First-principles data

When the gold barium tin oxide Au2BaSnO4 in No. 164 is calculated with PBE, the density of states within about 0.2 eV of the Fermi level is 0.704 states/eV per atom.